Computed values

Crystal	Symmetry	System	Method	E$_{form}$ [eV]
CdZn7Se8	F-43m	neutral Se vacancy, site 16e at 0.87 0.87 0.87, Se-rich	r²SCAN	3.16
zeta-Fe2N-type ditungsten carbide	-	neutral W vacancy ($\mathrm{V_{W}}$), tungsten-rich environment	r²SCAN	1.67
Y2Cu(SO4)2(TeO3)2	P-1	neutral Te vacancy, Te-rich	r²SCAN	6.24
monoclinic barium vanadium sulfide (BaVS$_3$)	Cc, no. 9	neutral vanadium vacancy ($\mathrm{Vac_{V}}$), vanadium-rich environment	r²SCAN	4.54
MgAg2In	Fm-3m	neutral Mg vacancy, Mg-rich	r²SCAN	0.75
monoclinic ordered TiGe$_{0.75}$Si$_{0.25}$	P2$_1$/m, no. 11	neutral Ge vacancy ($\mathrm{V_{Ge}}$), Wyckoff 2e, x = 0.84, y = 0.25, z = 0.03, germanium-rich growth conditions	r²SCAN	2.19
Sb2TeSe2	R3m	neutral Te vacancy, Te-rich	r²SCAN+rVV10	1.51
C20H12CuN2O4	C2/c	neutral N vacancy, N-rich	r²SCAN+rVV10	2.15
monoclinic TaAg$_3$O$_4$	C2/c, no. 15	neutral Ag vacancy ($\mathrm{V_{Ag}}$), Wyckoff position 4a at (0, 0, 0), Ag-rich limit	r²SCAN	0.83
YPdGe	Imm2	neutral Y vacancy, site 4d at 0 0.33 0.01, Y-rich	r²SCAN	3.86
Ca4In2O	I41/amd	neutral In vacancy, In-rich	r²SCAN	2.34
cubic Cr$_4$NiCuSe$_8$	F-43m, no. 216	neutral Cu vacancy ($\mathrm{V_{Cu}}$), copper-rich environment	r²SCAN	1.00
tetragonal ZnCd$_2$Hg$_2$Te$_5$	I-4m2, no. 119	neutral Hg vacancy ($\mathrm{V_{Hg}}$), mercury-rich environment	r²SCAN+rVV10	1.25
rhombohedral InSiTe	R-3m, no. 166	neutral Si vacancy ($\mathrm{V_{Si}}$), silicon-rich environment	r²SCAN+rVV10	1.04
tetragonal CdAg$_2$SiSe$_4$	I-42m, no. 121	neutral Se vacancy ($\mathrm{V_{Se}}$), selenium-rich environment	r²SCAN+rVV10	2.06
α-silicon nitride	-	neutral Si vacancy ($\mathrm{V_{Si}}$), Wyckoff position 6c at (0.08, 0.51, 0), Si-rich limit	r²SCAN	10.75
D88 pentavanadium trisilicide	-	neutral vanadium vacancy ($\mathrm{Vac_{V}}$), 4d site at (1/3, 2/3, 0), V-rich limit	r²SCAN	2.31
Zn4InGaO7	P63/mmc	neutral In vacancy, In-rich	r²SCAN	9.54
Ag2MgSiTe4	I-42m	neutral Si vacancy, Si-rich	r²SCAN+rVV10	2.55
triclinic W$_2$CuLaO$_8$	P-1, no. 2	neutral Cu vacancy ($\mathrm{V_{Cu}}$), copper-rich environment	r²SCAN	-0.29
rhombohedral IrCa$_4$O$_6$	R-3c, no. 167	neutral O vacancy ($\mathrm{V_{O}}$), oxygen-rich environment	r²SCAN	4.04
triclinic barium zinc pyrophosphate (BaZnP$_2$O$_7$)	P-1, no. 2	neutral O vacancy ($\mathrm{V_{O}}$), 2i site at (0.22, 0.52, 0.75), O-rich conditions	r²SCAN	4.33
murchisite (Cr$_5$S$_6$)	P-31c, no. 163	neutral Cr vacancy ($\mathrm{V_{Cr}}$), Wyckoff position 2a at (0, 0, 0.25), Cr-rich limit	r²SCAN	0.30
cementite-type Pd$_3$Si	-	neutral Pd vacancy ($\mathrm{V_{Pd}}$), Wyckoff position 4c at (0.01, 0.25, 0.1), Pd-rich limit	r²SCAN	1.50
monoclinic La$_6$P$_2$Se$_3$S	C2/m, no. 12	neutral La vacancy ($\mathrm{V_{La}}$), 4i site at (0.5, 0, 0.26), La-rich conditions	r²SCAN+rVV10	3.08
eta-diiron carbide	-	neutral C vacancy ($\mathrm{V_{C}}$), carbon-rich environment	r²SCAN	-0.53
orthorhombic ordered Ga$_{0.25}$Al$_{0.75}$N	Pmn2$_1$, no. 31	neutral Al vacancy ($\mathrm{V_{Al}}$), Wyckoff position 2a at (0, 0.83, 0.5), Al-rich limit	r²SCAN	9.54
tetragonal Hf$_3$SiO$_8$	I-42m, no. 121	neutral Hf vacancy ($\mathrm{V_{Hf}}$), hafnium-rich environment, lattice site 4d at (x, y, z) = (0, 0.5, 0.25)	r²SCAN	16.23
monoclinic InTeO$_3$Cl	P2$_1$/c, no. 14	neutral O vacancy ($\mathrm{V_{O}}$), Wyckoff 4e, x = 0.18, y = 0.55, z = 0.75, oxygen-rich growth conditions	r²SCAN+rVV10	3.28
orthorhombic ZnLa$_2$O$_4$	Pnma, no. 62	neutral Zn vacancy ($\mathrm{V_{Zn}}$), zinc-rich environment	r²SCAN	4.67
CuAu-ordered GaAs$_{0.5}$P$_{0.5}$	-	neutral P vacancy ($\mathrm{V_{P}}$), phosphorus-rich environment	r²SCAN	3.95
tetragonal SnCa$_2$Ge$_2$	P4/mbm, no. 127	neutral Sn vacancy ($\mathrm{V_{Sn}}$), tin-rich environment	r²SCAN	0.85